First-principles data

## NaAlSe2 (P-3m1)
PBEsol results
remark: without LO-TO splitting
highest optical phonon frequency at Γ: 383 cm⁻¹

## Pt<sub>7</sub>Pb (Fm-3m)
PBEsol results
remark: without LO-TO splitting
highest optical phonon frequency at Γ: 185 cm⁻¹

## C2N2Se4 (P21/c)
rVV10 results
remark: without LO-TO splitting
highest optical phonon frequency at Γ: 2106 cm⁻¹

## Hf<sub>2</sub>Mo (C2/m)
SevenNet-l3i5 (machine-learned potential) results
remark: doubtful: it relaxed to a cell whose proportions differ from the given one's by over 8%; without LO-TO splitting
highest optical phonon frequency at Γ: 242 cm⁻¹

## Ca2LaYMg4Si4 (C2/m)
PBEsol results
remark: without LO-TO splitting
highest optical phonon frequency at Γ: 345 cm⁻¹

## PdInSb<sub>4</sub> (P4/mmm)
SevenNet-l3i5 (machine-learned potential) results
remark: doubtful: it relaxed to a cell whose proportions differ from the given one's by over 8%; without LO-TO splitting
highest optical phonon frequency at Γ: 129 cm⁻¹

## YSc<sub>2</sub>AlN<sub>4</sub> (Cm)
PBEsol results
remark: without LO-TO splitting
highest optical phonon frequency at Γ: 643 cm⁻¹

## hcp magnesium
r2SCAN results
remark: without LO-TO splitting
highest optical phonon frequency at Γ: 264 cm⁻¹
measured: highest zone-centre phonon 7.23 THz, or 241 cm⁻¹ (hcp, 290 K, Γ3+ mode, from force-constant fit to measured phonon data)